Calculated properties

substitutional C on the Si site near the interface of nitrided SiO$_2$ on 4H-SiC(11$\bar{2}$0), 2.3 Å deep in the 4H-SiC, measured from interface 1 / TASK (remark: one site in one model; the same calculation in HSE06 missed its lab check) / transition level above valence band of 4H-SiC (0/-2) 2.96 eV